[PET-OMat-S (machine-learned potential)] MgTe (space group R3m, rhombohedral): C44 = 9.44 GPa, νH = 0.349, polycrystalline longitudinal elastic wave velocity vl = 3.584 km/s, polycrystalline shear wave velocity = 1.727 km/s, Debye temperature from elastic constants = 177.5 K
[PET-OMat-S (machine-learned potential)] Zr5Mn3 (space group P4/mmm): C44 = 6.46 GPa, νH = 0.407
[PET-OMat-S (machine-learned potential)] PdCuAu6 (space group I4/mmm, tetragonal): C44 = 28.54 GPa, νH = 0.439, polycrystalline longitudinal elastic wave velocity vl = 3.123 km/s, polycrystalline shear wave velocity = 1.033 km/s, Debye temperature from elastic constants = 136.5 K
[MACE-MPA-0 (machine-learned potential)] Pb3GeSn2 (space group P3m1, trigonal): C44 = 8.13 GPa, νH = 0.369, polycrystalline longitudinal elastic wave velocity vl = 2.449 km/s, polycrystalline shear wave velocity = 1.115 km/s, Debye temperature from elastic constants = 112.4 K
[LDA] MnCoZrSi2 (space group I-4m2) (remark: doubtful): C44 = 104.8 GPa, νH = 0.309, polycrystalline longitudinal elastic wave velocity vl = 7.011 km/s, polycrystalline shear wave velocity = 3.689 km/s, Debye temperature from elastic constants = 519.1 K
[PET-MAD-S 1.6 (machine-learned potential)] IrCuMgGa (space group I-4m2): C44 = 89.97 GPa, νH = 0.342, polycrystalline longitudinal elastic wave velocity vl = 4.478 km/s, polycrystalline shear wave velocity = 2.192 km/s, Debye temperature from elastic constants = 304.3 K
[GFN1-xTB (tight binding)] Cu7Au (space group P-6m2): C44 = 17.78 GPa, νH = 0.385, polycrystalline longitudinal elastic wave velocity vl = 3.429 km/s, polycrystalline shear wave velocity = 1.481 km/s, Debye temperature from elastic constants = 204.0 K
[WC] PbCa3O4 (space group Pm-3m, cubic): C44 = 57.16 GPa, νH = 0.261, polycrystalline longitudinal elastic wave velocity vl = 5.936 km/s, polycrystalline shear wave velocity = 3.374 km/s, Debye temperature from elastic constants = 455.6 K